Calculated properties

Calculations on Th2GeSe (space group R-3m) with r²SCAN+rVV10 yield an optical absorption per unit volume of a small spherical particle in water between 400 and 700 nm of 14 μm²/μm³ and an optical absorption per unit volume of a small spherical particle in water between 700 and 1350 nm of 16 μm²/μm³.

With r²SCAN+rVV10, we obtain for BiSbCl6 (space group P1) a m_e* (4° from [100]) of 0.17 m_0, a m_e* (10° from [01−1]) of 2.0 m_0 and a m_e* (25° from [111]) of 7.2 m_0.

With r²SCAN, we obtain for TaNi7As2 (space group I4/mmm) a plasma frequency of 2.87 eV, an rms band velocity at the Fermi level of 2.75 ×10⁵ m/s, an electrical resistivity times electron MFP of 20.5 ×10⁻¹⁶ Ω m², a minimum unscreened plasma frequency of 1.87 eV, a largest principal plasma frequency of 3.26 eV and a resistivity × MFP along the best axis of 15.8 ×10⁻¹⁶ Ω m².

With r²SCAN, we obtain for Ca3Au4Zn2Sn2 (space group P-3m1) a plasma frequency of 5.19 eV, an rms band velocity at the Fermi level of 7.20 ×10⁵ m/s, an electrical resistivity times electron MFP of 14.1 ×10⁻¹⁶ Ω m², a minimum unscreened plasma frequency of 4.17 eV, a largest principal plasma frequency of 5.63 eV and a resistivity × MFP along the best axis of 11.4 ×10⁻¹⁶ Ω m².

With r²SCAN+rVV10, we obtain for Ba2BiAt (space group R-3m) a bandgap pressure coefficient α_P of -120 meV/GPa, a computed bandgap volume deformation potential α_V of 2.60 eV, a computed volume deformation potential of the minimum direct band gap of 2.44 eV and a bulk modulus B of 21.6 GPa.

Calculations on Ca2AuSn3 (space group Fmmm) with r²SCAN yield an average interband contribution to Im(ε) in the 800–2500 nm range of 22.

With r²SCAN+rVV10, we obtain for CsK2PdO2 (space group Pnnm) a first-neighbor distance r(Pd–O) of 1.94 Å, a first-neighbor distance r(K–O) of 2.56 Å and a first-neighbor distance r(Cs–O) of 3.15 Å.

Calculations on Sc3PS2 (space group Immm) with r²SCAN yield a reflectance at a wavelength of 450 nm of 21 %, a reflectance at a wavelength of 550 nm of 13 %, a reflectance at a wavelength of 633 nm of 20 % and a reflectance at a wavelength of 650 nm of 26 %.

Calculations on RbLiTiSe3 (space group C2/c) with r²SCAN+rVV10 yield a mean Rb Bader volume of 27.5 Å^3, a mean Li Bader volume of 3.9 Å^3, a mean Ti Bader volume of 10.5 Å^3 and a mean Se Bader volume of 37.7 Å^3.

With r²SCAN, we obtain for Mg5AgZn2 (space group I4/mcm) a worst-axis ρ_0λ of 16.5 ×10⁻¹⁶ Ω m².

Calculations on BaCaZr2O6 (space group Cmmm) with HSE06 yield a computed direct gap E_g^dir of 4.89 eV and a computed energy gap including spin-orbit interaction of 4.65 eV.

With r²SCAN, we obtain for AgZn2AlO4 (space group I-42m) a single-crystal elastic constant C11 of 185 GPa, a single-crystal elastic constant C12 of 139 GPa, a single-crystal elastic constant C13 of 125 GPa, a single-crystal elastic constant C33 of 142 GPa, a single-crystal elastic constant C44 of 40.9 GPa and a single-crystal elastic constant C66 of 59.1 GPa.

With r²SCAN+rVV10, we obtain for K4Np3TiS8 (space group R-3m) a formation energy of -1.8 eV/atom.

Calculations on Y3Ru2Pd (space group P4/mmm) with r²SCAN yield a volume per atom of 20 Å³ per atom.

With r²SCAN, we obtain for IrPdIn2 (space group Fm-3m) a lightness (L*) of 74, a CIELAB a* of 1, a color parameter b* of 14 and a C*_ab of 14.

Calculations on BiZnO2F (space group P4mm) with HSE06 yield a computed band gap of 2.6 eV.